Q: What does SevenNet-l3i5 (machine-learned potential) give for Mg2SSe [P3m1]?
A: The average volume per atom is 25.0 Å³/atom.

Q: What does GGA-PBEsol give for hafnium zirconium silicide (HfZrSi₂) [No. 123]?
A: The ΔH_f is -0.67 eV atom⁻¹.

Q: What does HSE give for intermetallic RhNi₃Cu₄ [No. 139] (pressure: 20 GPa)?
A: The total magnetic moment per atom is 0.27 μB/atom.

Q: What does r²SCAN give for titanium palladium germanide (TiPd₆Ge₆) [No. 191]?
A: The total magnetic moment per atom is 0.10 μB/atom.